amorphous SiO₂ with 4.1 OH per 100 Å² of surface, reaction O-H* + MoOF4 → O-MoOF3* + HF at a full inhibitor layer of acetic acid (bound by AcOH + OH* → C2H3O2* + H2O; 3.4 per nm²), 1.45 nm² supercell by r²SCAN+rVV10 (remark: one patch of a glass that a learned potential made; the slab has a lower form) => interatomic distance between the reacting hydrogen and fluorine atoms at the transition state 1.02 Å, interatomic distance between the reacting molybdenum and oxygen atoms at the transition state 2.16 Å, interatomic distance between the reacting oxygen and hydrogen atoms at the transition state 1.37 Å, interatomic distance between the reacting molybdenum and fluorine atoms at the transition state 2.43 Å